Calculated properties

Ta4NbC5 (I4/m) / r2SCAN+SOC / density of states within about 0.2 eV of the Fermi level: 0.310 states/eV per atom